[vdW-DF3-opt2] α-ZrNCl in Pmmn: density = 3.98 g/cm³, energy above competing phases = 60 meV/atom
[r2SCAN] SnPtHo in P-62m, no. 189: formation energy = -1.19 eV/atom
[r²SCAN+rVV10] YNaCl4 in P3, no. 143: magnetic moment = 0.00 μB/atom
[r²SCAN+rVV10] defect chalcopyrite CdIn2Se4 in I-4: volume = 28.6 Å³/atom
[r2SCAN] PdP2Br2 in P21/c, no. 14: volume = 26.4 Å³/atom
[learned potential, on a structure that it relaxed and DFT didn't] V3GeC in Cmcm, (130) surface: adsorption energy of C by a learned potential, which relaxed the structure = 1.94 eV
[r2SCAN] Pt2LaGe2 in I4/mmm, no. 139: density = 11.37 g/cm³, energy above competing phases = 116 meV/atom, cohesive energy = 5.53 eV/atom, states at Fermi level = 0.51 per eV per atom
[r²SCAN with spin-orbit coupling] KAc3P2Te2 in R-3m: spin splitting at the valence edge in r2SCAN = 0.000 meV, Rashba coefficient of the valence edge in r2SCAN = 0.00 eV Å, spin splitting at the conduction edge in r2SCAN = 0.000 meV, Rashba coefficient of the conduction edge in r2SCAN = 0.00 eV Å, valley splitting of the valence edge in r2SCAN = 0.000 meV
[band alignment in G0W0 (on r²SCAN's bands)] SrBi2O6 in P-31m, (0001) surface: ionisation energy by G0W0 at the most stable face = 6.73 eV, electron affinity by G0W0 = 3.60 eV
[r2SCAN] Cd2Ti3C2 in R-3m, no. 166: volume = 14.4 Å³/atom
[r2SCAN] Al9Co2Sr in P6/mmm, no. 191, H_i: binding energy of one added H atom = -0.15 eV, volume that one added H atom takes up = 2.7 Å³, change of the cell's net moment with one H atom added = 0.00 μB
[r2SCAN] SnAuLa (0001) surface in P63mc, no. 186: surface energy = 1.13 J/m2
[r2SCAN] Cu5Ca in P6/mmm, no. 191: formation energy = -0.12 eV/atom
[r2SCAN] AlVCo2 in Fm-3m, no. 225: volume = 11.7 Å³/atom
[PET-MAD (on structures that it relaxed, not DFT)] TiZrAs (001) surface in I4/mmm, no. 139: barrier to splitting gaseous NH3 by a learned potential, which relaxed the structures = 0.19 eV, barrier to splitting adsorbed NH3 by a learned potential, which relaxed the structures = 1.06 eV
[band alignment in G0W0 (on r²SCAN's bands)] RbAs4O6I (0001) surface in P6/mmm, no. 191: ionisation energy by G0W0 at the most stable face = 7.34 eV, electron affinity by G0W0 = 2.78 eV
[PBE] V Σ5(210) GB + C: segregation energy = -1.34 eV per solute, embrittling potency = -1.01 eV per solute, segregation energy of the least bound solute = -1.34 eV, boundary expansion = 0.299 Å
[r2SCAN] Ga3Fe6Mn3Ge2 in Pmmm, no. 47: density = 7.82 g/cm³, energy above competing phases = 40 meV/atom, cohesive energy = 3.97 eV/atom, states at Fermi level = 0.47 per eV per atom
[r²SCAN+rVV10] chromium(II) chloride in P21/c, no. 14: density = 3.07 g/cm³, energy above competing phases = 14 meV/atom, cohesive energy = 3.56 eV/atom [measured: CrCl2 (Pnnm): density = 2.88 g/cm³ (298 K), cohesive energy = 3.58 eV per atom (heats of formation)]
[PBE] La3CsSbTe in I4/mmm, no. 139: volume = 44.3 Å³/atom
[r2SCAN] VKN2 in P4/nmm, no. 129: volume = 14.5 Å³/atom
[r²SCAN+rVV10] lithium iodate in P63, no. 173: density = 4.67 g/cm³, energy above competing phases = -62 meV/atom, cohesive energy = 3.38 eV/atom [measured: density = 4.49 g/cm³]
[PBEsol] cation-initiated AlAs on GaAs under −2.5% strain: size of the barrier's strain = 2.76 %
[r2SCAN] InScCu2O4 in P2/m, no. 10: computed band gap = 1.67 eV
[r²SCAN+rVV10] TiS2O7 in P3, no. 143: hole self-trapping energy = 1.21 eV, depth of the self-trapped hole's level = 2.48 eV
[r2SCAN] Ga16Co2Ti4H in I4mm, no. 107, NSP calculation: formation energy = -0.27 eV/atom
[r²SCAN+rVV10] potassium tetrasilicate (0001) surface in P-3, no. 147: surface energy = 0.32 J/m2
[r2SCAN] LiPN2 in Pna21, no. 33: formation energy = -0.96 eV/atom
[PBE hop and exchange barriers with kinetic Monte Carlo] Rh(100) surface at 620 K under an incident Rh flux of 0.1 ML/s: atoms swapped into the seed = 0.0 %
[VASP (PBEsol)] GaAs, doped with 10^15.5 cm⁻³ Hg, grown at 550 °C with anion share 0.42 (remark: in holes, at the solubility limit): log10 of the doping limit per cm³ = 17.00
[HSE06] lithium chlorate in R-3, no. 148: computed least direct gap = 6.78 eV
[r2SCAN] Ga2Zr in I4/mmm, no. 139: formation energy = -0.56 eV/atom